Computed values

We ran r2SCAN+D3(BJ) on Bi2Te3-type indium(III) telluride (space group R-3m, no. 166) and found that its unit-cell edge length a is 4.271 angstrom, its unit-cell edge length c is 29.30 angstrom, its ρ_calc is 6.592 g/cm^3 and its average distance from each atom to its closest neighbor is 2.933 angstrom. Experiment gives it a = 4.27, c = 29.65 Å (tetradymite type, high-pressure phase). Experiment gives In2Te3 (F-43m) a density of 5.8 g/cm³.

We ran DFT (PBE) on Ni2PCl (space group P-4m2, no. 115) (+1.6% isotropic strain within the (110) plane) and found that its unit-cell edge length a is 3.092 angstrom, its unit-cell edge length c is 6.694 angstrom, its ρ_calc is 4.774 g/cm^3, its average distance from each atom to its closest neighbor is 2.224 angstrom, its d_min(P–first shell) is 2.167 angstrom and its distance from phosphorus to the furthest atom in its first coordination sphere is 2.167 angstrom.

When alpha-NiS (space group P63/mmc) (+3.6% biaxial strain in the (0001) plane) is calculated with DFT (PBE), the unit-cell edge length a is 3.575 angstrom, the unit-cell edge length c is 5.041 angstrom, the ρ_calc is 5.402 g/cm^3, the average distance from each atom to its closest neighbor is 2.418 angstrom, the d_min(S–first shell) is 2.418 angstrom and the distance from sulfur to the furthest atom in its first coordination sphere is 2.418 angstrom. Experiment gives unstrained NiS (NiAs type, P63/mmc) a density of 5.5 g/cm³. Experiment gives unstrained NiS (β, B8, P63/mmc) a = 3.42, c = 5.3 Å.

When Mn3PtO (space group P-4m2) (+1.6% uniaxial strain along [110]) is calculated with r2SCAN meta-GGA, the unit-cell edge length a is 4.015 angstrom, the unit-cell edge length c is 4.203 angstrom, the ρ_calc is 9.217 g/cm^3, the average distance from each atom to its closest neighbor is 2.189 angstrom, the d_min(Mn–first shell) is 2.010 angstrom and the distance from manganese to the furthest atom in its first coordination sphere is 2.103 angstrom.